## MnFeCo2P2 (space group P21/m)
PBE results
volume: 11.1 Å³/atom

## BiCuCr2O6 (space group Imm2)
r2SCAN results
volume: 10.5 Å³/atom

## Ti2TaMo (space group F-43m)
r2SCAN+rVV10 results
volume: 16.7 Å³/atom

## Sr2Bi2Fe4O11 (space group Amm2)
r2SCAN results
volume: 13.1 Å³/atom

## BaSrAg2P2 (space group Pmma)
HSEsol results
volume: 24.0 Å³/atom

## CsTiF5 (space group Immm)
r2SCAN results
volume: 17.2 Å³/atom

## Mn2(CO3)(SeO3) (space group P21/m)
r2SCAN+U results
volume: 11.6 Å³/atom

## AgMn2FeTe4 (space group P-4m2)
r2SCAN results
volume: 30.4 Å³/atom